1. wurtzite GaN (P63mc), (10-10) surface, 11.2 Å film: GGA-PBE calculated energy band gap 1.46 eV [measured: bulk GaN (2H, P63mc): band gap = 3.4 eV]
2. ZrPdTe4 (C2/m): LAK D(E) averaged from about 0.4 eV below to about 0.4 eV above EF 0.464 states/eV per atom
3. InGaAl2Sb2As2 (Pm, #6): PET-OMat-S (machine-learned potential) cell volume per atom 28.3 A^3/atom
4. Al2SeS (P-6m2, #187), neutral aluminum-on-selenium antisite defect, 32-atom cell: PBE+D3(BJ) average outward relaxation of the first-neighbor shell around the defect 0.337 angstrom, maximum change in position of a host atom 0.414 angstrom
5. Si2CGe(11-20) surface (P3m1, #156), 5.1 Å film: GGA-PBE (remark: doubtful: it includes the strain energy of another functional's geometry) specific surface energy 0.57 J m-2
6. ScTaMnCo (P4mm), (110) surface, 8.6 Å film: GGA-PBEsol (remark: doubtful) mean NN distance 2.506 angstrom, slab thickness between the outermost nuclei 6.888 angstrom, minimum atomic pair distance r_min 2.430 angstrom
7. Sr4TeSe3 (Pm-3m, #221): rSCAN (remark: doubtful: it includes the strain energy of another functional's geometry) formation energy from the elements -2.23 eV atom⁻¹
8. 2H-tungsten telluride, nanosheet, 2 layers: rVV10 hole conductivity effective mass (directional harmonic mean) 0.421 m_e
9. InGaAs2 (R3m), (11-20) surface, 4.2 Å film: GGA-PBE calculated direct band gap 1.710 eV [measured: Ga0.5In0.5As (alloy, F-43m): band gap = 0.72 eV (polycrystal, 300 K, direct, n = 5e16 to 2.5e18 cm-3, photoconductivity)]
10. PbSiGe2(11-20) surface (P3m1, #156), 6.3 Å film: LDA specific surface energy 0.90 J m-2
11. orthorhombic platinum monosilicide: r²SCAN D(E) averaged from about 0.4 eV below to about 0.4 eV above EF 0.223 states/eV per atom
12. CuS2 (Pa-3), (001) surface, 8.6 Å film: GGA-PBEsol specific surface energy 0.33 J m-2
13. MoSTe (P-3m1), sheet, 2 layers: PBE+D3(BJ) cleavage energy 0.52 J m-2
14. SiGe5N8 (Pm), neutral Ge vacancy (site 3 of 5), 28-atom cell, from the pure elements: AM05 (remark: doubtful: it includes the strain energy of another functional's geometry) ΔEf 9.40 eV
15. Hf2TiC3(110) surface (I4/mmm, #139), 6.8 Å film: GGA-PBEsol workfunction 4.11 eV
16. In3Al3N4P2 (P3m1): LAK D(E) averaged from about 0.4 eV below to about 0.4 eV above EF 0.053 states/eV per atom